First-principles data

Calculations on intermetallic Pd₂Cu₃ (C2/m, No. 12) with r²SCAN yield a DOS near E_F (about ±0.2 eV) of 0.304 states/eV per atom, an intraband plasma frequency ω_p (isotropic average) of 5.875 eV and a mean ρ_0 × λ over crystal directions of 11.36 10⁻¹⁶ Ω m².
Calculations on WTaCN (Pmn2₁, No. 31) with rev-vdW-DF2 yield a DOS near E_F (about ±0.2 eV) of 0.271 states/eV per atom.
Calculations on hafnium vanadium nitride (Hf₃VN) (Pm3̄m, No. 221) with r²SCAN+SOC (remark: doubtful: a missing or small moment may come from starting with too little spin, or none) yield a DOS near E_F (about ±0.2 eV) of 0.700 states/eV per atom.
Calculations on intermetallic MnZnSn (P4/nmm, No. 129) (using the MnZnGe cell parameters) with r²SCAN yield a DOS near E_F (about ±0.2 eV) of 0.541 states/eV per atom, a degree of spin polarisation around E_F of -24.88 % and a largest local magnetic moment (spin contribution) of 3.283 μB.
With r²SCAN, we obtain for In₃TePS (P3m1, No. 156) (remark: doubtful) a DOS near E_F (about ±0.2 eV) of 0.277 states/eV per atom.
With rSCAN, we obtain for ZrTaFe2 (P4/mmm) a DOS near E_F (about ±0.2 eV) of 0.676 states/eV per atom, an average Fermi velocity of 4.008 10⁵ m/s, a degree of spin polarisation around E_F of 26.18 % and a largest local magnetic moment (spin contribution) of 1.397 μB.
Calculations on L12 PtFe₃ with r²SCAN+SOC yield a DOS near E_F (about ±0.2 eV) of 0.968 states/eV per atom, a largest local magnetic moment (spin contribution) of 3.058 μB and a maximum absolute local orbital moment of 0.086 μB. Measurements on PtFe3 (Pm-3m) find an ordered moment of 2.7 μB (Cu3Au type, for Fe, 4.2 K, atomically ordered).
Calculations on ScAgO (P4/nmm) (on the lattice of LuAgO) with r²SCAN yield a DOS near E_F (about ±0.2 eV) of 0.279 states/eV per atom.
Calculations on intermetallic Rh₂CuIn₃ (Cmmm, No. 65) with r²SCAN+rVV10 yield a DOS near E_F (about ±0.2 eV) of 0.414 states/eV per atom.
With vdW-DF3-opt1, we obtain for LaCu2Au (P4/mmm) (on the lattice of LaPd2Au) a DOS near E_F (about ±0.2 eV) of 0.583 states/eV per atom and an average Fermi velocity of 4.915 10⁵ m/s.
Calculations on GeSi5C2 (Pmm2) with r²SCAN (remark: doubtful: the average over energy may be far from the value at the Fermi level itself, and can even change the other way) yield a DOS near E_F (about ±0.2 eV) of 0.046 states/eV per atom.
Calculations on 1T-TiTe2 (P-3m1) (+4.5% shear strain between [1-100] and [0001]) with r²SCAN+rVV10+SOC yield a DOS near E_F (about ±0.2 eV) of 0.443 states/eV per atom, an average Fermi velocity of 3.828 10⁵ m/s, a strain energy of 2.432 meV atom⁻¹ and a shearing stress (τ) of 0.595 GPa.
Calculations on tetragonal FeSi₂ (uniaxially strained by +2% along [001]) with HSEsol yield a DOS near E_F (about ±0.2 eV) of 0.294 states/eV per atom, an average Fermi velocity of 3.101 10⁵ m/s, a strain energy of 6.990 meV atom⁻¹ and a longitudinal stress in uniaxial tension (+) or compression (−) of 9.621 GPa.
Calculations on intermetallic InAlPb₂ (P4/mmm, No. 123) with r²SCAN yield a DOS near E_F (about ±0.2 eV) of 0.425 states/eV per atom and an average Fermi velocity of 10.60 10⁵ m/s.
With optB88-vdW, we obtain for intermetallic Zr₂Ta₃Ir (R3̄m, No. 166) a DOS near E_F (about ±0.2 eV) of 0.502 states/eV per atom.
With GGA-PBEsol, we obtain for niobium cobalt boride (NbCo₂B₄) (Immm, No. 71) a DOS near E_F (about ±0.2 eV) of 0.285 states/eV per atom, a polycrystalline shear modulus in the Voigt-Reuss-Hill approximation of 205.6 GPa, an E_VRH of 504.9 GPa, a Poisson's ratio ν_H in the Hill approximation of 0.228, a longitudinal sound velocity v_l (polycrystalline) of 8.962 km/s and a transverse wave speed c_T in a polycrystalline solid of 5.319 km/s.
With HSE, we obtain for titanium iridium germanide (Ti₃Ir₂Ge₃) (P6̄2m, No. 189) a DOS near E_F (about ±0.2 eV) of 0.566 states/eV per atom.
Calculations on intermetallic NiAlGa (Amm2, No. 38) (using the NiZnGa cell parameters) with HSE (remark: doubtful: the k-mesh, or the interpolation on it, may be too coarse) yield a DOS near E_F (about ±0.2 eV) of 0.303 states/eV per atom.
Calculations on ReRh2 (Cmcm) with r²SCAN+SOC yield a DOS near E_F (about ±0.2 eV) of 0.616 states/eV per atom.
With HSE, we obtain for magnesium platinum phosphide (MgPt₅P) (P4/mmm, No. 123) a DOS near E_F (about ±0.2 eV) of 0.312 states/eV per atom.
Calculations on CaCu2Si2N (I4/mmm) with LDA yield a DOS near E_F (about ±0.2 eV) of 0.271 states/eV per atom.
Calculations on intermetallic HfNi (P4/nmm, No. 129) with HISS yield a DOS near E_F (about ±0.2 eV) of 0.798 states/eV per atom and an average Fermi velocity of 3.153 10⁵ m/s.
With rVV10, we obtain for Pt₂TiSe₃Te₃ (P3m1, No. 156) (using the HfPt₂Se₃Te₃ cell parameters) a DOS near E_F (about ±0.2 eV) of 0.357 states/eV per atom.
Calculations on Ag₃AsSe₄ (P4̄3m, No. 215) with AM05 (remark: doubtful) yield a DOS near E_F (about ±0.2 eV) of 0.537 states/eV per atom.